Crystal & Space group & Functional & Result \\
\hline
RbBa2Cr2Cl11 & I4/mmm & r2SCAN+U+rVV10 & electron density of states mass 2.0 m_e; effective density of conduction states at 300 K 6.9e+19 per cm³; distance to the next conduction band of its spin 0.41 eV; hole mass 2.8 m_e; hole density of states mass 9.2 m_e; effective density of valence states at 300 K 7e+20 per cm³ \\
Sn2Ge2O7 & No. 2 & HSE06 & theoretical band gap 3.09 eV \\
La3YGe2C & No. 71 & r2SCAN & field gradient Vzz (C) 0.97 ×10²¹ V/m²; field gradient's asymmetry (C) 0.01 \\
HfCr2 & No. 63 & r2SCAN & states at the Fermi level 0.62 per eV per atom \\
CsRbSeS & No. 156 & r2SCAN+rVV10 & field gradient Vzz (Cs) 0.64 ×10²¹ V/m²; field gradient's asymmetry (Cs) 0.00; quadrupole coupling size (Cs) 0.053 MHz; highest NQR line (Cs) 0.011 MHz; field gradient Vzz (Rb) 2.75 ×10²¹ V/m²; field gradient's asymmetry (Rb) 0.00 \\
KLaSe4 & No. 125 & r2SCAN+rVV10 & energy of formation -1.42 eV per atom \\
Bi2Cu5B4O14 & No. 2 & r2SCAN & other spins edge below the valence band top 0.01 eV; other spins edge above the conduction band bottom 0.04 eV \\
Ca2Rh12Si7 & P-3 & r2SCAN & nearest neighbours (Rh–Si) 2.35 Å; nearest neighbours (Ca–Si) 3.08 Å \\
NiAlSi & No. 62 & r2SCAN & mean Bader charge (Ni) -2.01 e; mean Bader charge (Al) 1.99 e; mean Bader charge (Si) 0.02 e \\
CdSeO4·H2O & No. 14 & r2SCAN & distance to the next valence band 0.04 eV \\
MgAg2Bi & No. 123 & r2SCAN & field gradient Vzz (Bi) -34.7 ×10²¹ V/m²; field gradient's asymmetry (Bi) 0.00; quadrupole coupling size (Bi) 354 MHz; highest NQR line (Bi) 59.0 MHz \\
ThGeI6 & P-31m & r2SCAN+rVV10 & energy of formation -0.94 eV per atom \\
La2Pd3AgP4 & P-4m2 & r2SCAN & shear modulus 45.7 GPa; Young's modulus 122 GPa; Poisson ratio 0.33; density 7.45 g/cm³; hydrostatic bulk modulus 120 GPa; universal anisotropy index 0.14 \\
Mg7Ag2 & No. 164 & r2SCAN & electrons per atom (filled shells, Ag 4d) 9.9; band centre from the Fermi level (filled shells, Ag 4d) -5.44 eV \\
CeNCl & No. 129 & r2SCAN shifted to the HSE06 gap & refractive index at 589 nm (across c) 3.21; refractive index at 589 nm (along c) 2.90 \\
Y2Pt3Zn & No. 69 & r2SCAN & volume 20.1 Å³ per atom \\